DFT results

PBEsol run on Zr2AlC (R-3m, rhombohedral), neutral missing aluminum atom (V_Al), 28-atom cell finished: density of states within about 0.4 eV of the Fermi level = 0.453 states/eV per atom
HSE06 run on BaMoW2Se3 (P21/m) finished: density of states within about 0.4 eV of the Fermi level = 0.246 states/eV per atom
PBEsol run on CrFe2Ni5 (I4/mmm, tetragonal), neutral iron-on-nickel antisite defect (Fe_Ni) (next to 4 Fe and 8 Ni), 32-atom cell (remark: doubtful) finished: density of states within about 0.4 eV of the Fermi level = 0.988 states/eV per atom, spin polarisation near the Fermi level = -50.40 %, net spin moment of the cell = 22.4 μB, largest spin moment on one atom = 2.649 μB
mBEEF run on Zr3Co2Ga4 (P-6), Ir substituting for Co (next to 3 Ga and 6 Zr), 1 in 6 finished: density of states within about 0.4 eV of the Fermi level = 0.486 states/eV per atom
HSE12 run on MgScAu2Si2 (Amm2), Al substituting for Si, 1 in 8 finished: density of states within about 0.4 eV of the Fermi level = 0.265 states/eV per atom
r2SCAN run on SrIrCuZn (R3m, rhombohedral), neutral iridium-on-zinc antisite defect (Ir_Zn), 32-atom cell finished: density of states within about 0.4 eV of the Fermi level = 0.460 states/eV per atom
HSE06+D3(BJ) run on TaMoS3Te (P2/m) (remark: doubtful: the cells may differ in a second way, such as a distortion that only some of them made, so their differences needn't come from the stated change) finished: density of states within about 0.4 eV of the Fermi level = 0.296 states/eV per atom
r2SCAN run on Y4SbBi3 (P2/c, monoclinic), substitutional tellurium on the bismuth site (Te_Bi) (site 3 of 3), 16.7% Te finished: density of states within about 0.4 eV of the Fermi level = 0.200 states/eV per atom
PBEsol run on Ba2Zn4Ga3Ge (C222, orthorhombic) finished: density of states within about 0.4 eV of the Fermi level = 0.448 states/eV per atom
r²SCAN+rVV10 run on TiNi3Si4 (Pm), neutral Ni-on-Ti antisite, 32-atom cell finished: density of states within about 0.4 eV of the Fermi level = 0.470 states/eV per atom
LDA run on Hf3TiSe5Te3 (P3m1), Sb substituting for Se (site 5 of 5), 20% Sb finished: density of states within about 0.4 eV of the Fermi level = 0.344 states/eV per atom
r²SCAN+SOC run on Sc2Ta3C4 (C2/m, monoclinic) finished: density of states within about 0.4 eV of the Fermi level = 0.288 states/eV per atom
r²SCAN+rVV10 run on HfTi3VN5 (R3m, rhombohedral) (remark: doubtful: a missing or small moment may come from starting with too little spin, or none) finished: density of states within about 0.4 eV of the Fermi level = 0.470 states/eV per atom
PBEsol run on γ-Ti3O5, substitutional silicon on the oxygen site (Si_O) (site 1 of 3), 1 in 20 finished: density of states within about 0.4 eV of the Fermi level = 0.609 states/eV per atom
r2SCAN run on TaMnB4 (P6/mmm) finished: density of states within about 0.4 eV of the Fermi level = 0.243 states/eV per atom, largest spin moment on one atom = 2.584 μB
r2SCAN run on orthorhombic PtSi finished: density of states within about 0.4 eV of the Fermi level = 0.228 states/eV per atom
LDA run on Fe3CoNi12 (P4/mmm, tetragonal) finished: density of states within about 0.4 eV of the Fermi level = 1.141 states/eV per atom, spin polarisation near the Fermi level = -61.76 %, largest spin moment on one atom = 2.763 μB
r2SCAN run on TaW2MoS8 (Cm, monoclinic), neutral molybdenum-on-tungsten antisite defect (Mo_W) (site 2 of 2), 24-atom cell finished: density of states within about 0.4 eV of the Fermi level = 0.237 states/eV per atom
HSE12 run on Ni5Sn (R32, rhombohedral) (remark: doubtful: the cells may be in different spin or electronic states, so their differences needn't come from the stated change) finished: density of states within about 0.4 eV of the Fermi level = 0.283 states/eV per atom, spin polarisation near the Fermi level = -18.00 %, largest spin moment on one atom = 0.957 μB
r²SCAN+rVV10 run on YCuIn (P31m, trigonal), substitutional zinc on the copper site (Zn_Cu) (next to 3 In and 6 Y), 1 in 9 finished: density of states within about 0.4 eV of the Fermi level = 0.471 states/eV per atom
vdW-DF3-opt1 run on Sn5Ge9 (Imm2) finished: density of states within about 0.4 eV of the Fermi level = 0.099 states/eV per atom
LDA run on Ni5Cu3In4 (P3m1) finished: density of states within about 0.4 eV of the Fermi level = 0.565 states/eV per atom
r2SCAN run on Ta3MoN4 (P2/m), C substituting for N (next to 1 Mo and 5 Ta), 1 in 16 finished: density of states within about 0.4 eV of the Fermi level = 0.322 states/eV per atom
LDA run on RuAgCuO4 (Imma, orthorhombic), substitutional cobalt on the ruthenium site (Co_Ru), 1 in 4 finished: density of states within about 0.4 eV of the Fermi level = 0.682 states/eV per atom, spin polarisation near the Fermi level = -0.66 %, net spin moment of the cell = 0.756 μB, largest spin moment on one atom = 0.594 μB